NaCdSi in P4/nmm, tetragonal
functional: PET-MAD-S 1.6 (machine-learned potential)
bulk modulus B: 25 GPa

Ti2CuAg in P4/mmm
functional: EAM (force field)
bulk modulus B: 111 GPa

ZrTaC2 in P4/mmm
functional: PET-OMAD-S (machine-learned potential)
bulk modulus B: 261 GPa

β-HgS
functional: DFT-PBE
bulk modulus B: 50 GPa
measured: HgS (cinnabar, P3121): bulk modulus 19.4 GPa (diamond-anvil powder XRD)

Cs2HgO2 in I4/mmm, tetragonal
functional: PET-OMAD-S (machine-learned potential)
bulk modulus B: 24 GPa

MgO in Fm-3m, -1.5% biaxial strain in the (001) plane
functional: DFT-PBEsol
bulk modulus B: 171 GPa
measured: unstrained MgO (Fm-3m): bulk modulus 162.2 GPa (298 K, isothermal)

CuAu-type NbIr
functional: DFT-PBEsol
bulk modulus B: 282 GPa
measured: bulk modulus 301 GPa (CuAu type)

W2RuPt in Pmm2, orthorhombic
functional: DFT-PBEsol
bulk modulus B: 328 GPa

sphalerite (ZnS), biaxial ε∥ = -1%, (001) plane
functional: DFT-PBEsol
bulk modulus B: 83 GPa
measured: unstrained ZnS (β, F-43m): bulk modulus 76.6 GPa

YScAl2N4 in R-3m
functional: PET-OMAD-S (machine-learned potential)
bulk modulus B: 204 GPa

CsCl-type LuAg
functional: PET-MAD-S 1.6 (machine-learned potential)
bulk modulus B: 76 GPa

Hf2ZrCN2 in P3m1, trigonal
functional: PET-OMat-S (machine-learned potential)
bulk modulus B: 230 GPa